| Crystal | Space group | System | Theory | Result | measured |
|---|---|---|---|---|---|
| Pd4Au | Immm | +1.5% biaxial strain in the (010) plane | PET-OMAD-S (machine-learned potential) | volume 15 Å³ per atom | - |
| AlW4C2As | P-6m2, hexagonal | - | GGA-PBEsol | volume 13 Å³ per atom | - |
| MnAg2AuS4 | I-42m | +0.5% biaxial strain in the (001) plane | SCAN+rVV10 | density of states within about 0.2 eV of the Fermi level 0.485 states/eV per atom; spin polarisation near the Fermi level 50.06 %; largest spin moment on one atom 3.161 μB | - |
| Zr2CS MAX phase | P6_3/mmc, hexagonal | +1.5% (10-10) biaxial strain | r²SCAN | lattice constant c 12.38 Å; density 5.937 g/cm³; mean distance to the nearest neighbour 2.418 Å; shortest distance from Zr to its first shell of neighbours 2.320 Å; longest distance from Zr to its first shell of neighbours 2.347 Å; strain normal to the (10-10) plane -0.883 % | unstrained Zr2CS (P63/mmc): density 6.2 g/cm³ (theoretical density from lattice parameters); unstrained Zr2CS (hexagonal, P63/mmc): a = 3.39, c = 12.1 Å |